Calculated properties

crystal	symmetry	case	theory	result
LiUTiS4	Imma	-	r²SCAN	ρλ along the worst axis 137 ×10⁻¹⁶ Ω m²; transport spin polarisation 100 %
AlNSBr3	P21/c	-	r2SCAN+rVV10	density-of-states mass of conduction electrons 14 mₑ; CB effective density of states at 300 K 1.3e+21 cm^-3; energy distance from the lowest conduction band to the next 0.00 eV; effective hole mass 2.7 mₑ; m_h* (DOS) 2.6 mₑ; VB effective density of states at 300 K 1e+20 cm^-3
K3SbCl7	Cm	-	r2SCAN+rVV10	net magnetic moment μ 0.00 μB per atom
MnNiPdAu	I-4m2	-	r²SCAN	Mn 3d PDOS per atom integrated over occupied states 5.5; mean energy of the filled manganese 3d states measured from the Fermi level -3.03 eV; Ni 3d PDOS per atom integrated over occupied states 8.9; mean energy of the filled nickel 3d states measured from the Fermi level -1.48 eV; Pd 4d PDOS per atom integrated over occupied states 9.4; mean energy of the filled palladium 4d states measured from the Fermi level -3.02 eV
Sn5Sb4Se	I4/mmm	-	r2SCAN+rVV10	reflectance at a wavelength of 450 nm 78 %; reflectance at a wavelength of 550 nm 79 %; reflectance at a wavelength of 633 nm 78 %; reflectance at a wavelength of 650 nm 78 %
C20H13ClO3	P-1	-	r2SCAN+rVV10	calculated band gap 3.19 eV
Zr3Bi2Te	Cmcm	-	r²SCAN	Zr–Bi nearest-neighbor distance 2.90 Å; Zr–Te nearest-neighbor distance 3.00 Å
Sr2GdIrO6	P21/c	155Gd Mössbauer spectrum	r²SCAN	isomer shift δ at the Gd site referred to a source embedded in SmPd3 0.44 mm/s; eQV_zz(Gd) 0.74 mm/s; electric field gradient V_zz at Gd 1.68 ×10²¹ V/m²; asymmetry parameter η of the Gd EFG tensor 0.90
K2BaHgF6	P21/c	-	r²SCAN	⟨V_Bader⟩(K) 20.2 Å^3; ⟨V_Bader⟩(Ba) 25.5 Å^3; ⟨V_Bader⟩(Hg) 18.9 Å^3; ⟨V_Bader⟩(F) 17.8 Å^3
La4FeBi2	I4/mmm	-	r2SCAN+rVV10	Im ε_inter at ħω = 3 eV 15; Im ε_inter at ħω = 5 eV 11
CeMnBr6	P-31m	-	r2SCAN+U+rVV10	Bader partial charge averaged over Ce sites 2.03 e; Bader partial charge averaged over Mn sites 1.33 e; Bader partial charge averaged over Br sites -0.56 e
CuAl2Cr3S8	R3m	-	r2SCAN shifted to the HSE06 gap	calculated absorption threshold measured from the band-gap energy 0.31 eV; threshold energy for direct absorption of 10 per micrometer 2.67 eV; α_direct at λ = 589 nm 0.00 per μm; η_max of an ideal 0.5 μm thick solar cell (direct transitions only) 14.3 %
BaPd2In2	I4/mmm	-	r²SCAN	Drude plasma frequency 4.50 eV; v_F,rms 6.87 ×10⁵ m/s; ρ_0λ product 17.5 ×10⁻¹⁶ Ω m²; minimum plasma energy ħω_p 3.99 eV; ħω_p (max) 4.74 eV; ρ_0λ along the best axis 15.6 ×10⁻¹⁶ Ω m²
CaCoN3	Pmma	-	r²SCAN	shortest N–N bond length 1.15 Å; Co–N nearest-neighbor distance 1.74 Å; Ca–N nearest-neighbor distance 2.54 Å
BaTaO2N	P4mm	-	r²SCAN	E(VB) − E(VB−1) 0.00 eV
Ba2IrSi	R3m	-	r2SCAN+rVV10	real part of the dielectric function at 633 nm -1.9; dielectric loss factor ε″ at 633 nm wavelength 11
Ca4Ru	Ibam	-	r2SCAN+rVV10	DOS(E_F) 0.79 per eV per atom
CuSnIrS4	Imma	-	r²SCAN	Pugh's ratio B/G 1.89; P-wave velocity V_P 5.07 km s⁻¹; transverse speed of sound 2.82 km s⁻¹; average elastic wave velocity v_m 3.14 km s⁻¹; T_Debye 352 K; κ_ph,min 0.84 W/mK
Sr2Rh2Sn3	C2/m	-	r²SCAN	ρλ along the worst axis 31.8 ×10⁻¹⁶ Ω m²
Sc5CuIn3	P63/mcm	-	r²SCAN	Sc–Cu nearest-neighbor distance 2.70 Å; Sc–In nearest-neighbor distance 2.98 Å
La8Ge3SbTe4	R-3m	-	r2SCAN+rVV10	mean energy of the filled germanium 4p states measured from the Fermi level -1.17 eV; Sb 5s PDOS per atom integrated over occupied states 1.5; mean energy of the filled antimony 5s states measured from the Fermi level -9.03 eV; Sb 5p PDOS per atom integrated over occupied states 3.7; mean energy of the filled antimony 5p states measured from the Fermi level -2.14 eV; Te 5s PDOS per atom integrated over occupied states 1.6
Cs2InAcBr6	P21/c	-	r2SCAN+rVV10	Ac–Br nearest-neighbor distance 3.02 Å; In–Br nearest-neighbor distance 3.19 Å; Cs–Br nearest-neighbor distance 3.61 Å
C10H17N3O5S	P21	-	r2SCAN+rVV10	Bader partial charge averaged over C sites 0.36 e; Bader partial charge averaged over H sites 0.34 e; Bader partial charge averaged over O sites -1.23 e; Bader partial charge averaged over N sites -1.01 e; Bader partial charge averaged over S sites -0.16 e
Ca2Pb	Pnma	-	r²SCAN	hole effective mass along the a axis 0.099 mₑ; effective mass of holes in the c direction 0.96 mₑ; effective hole mass parallel to b 1.4 mₑ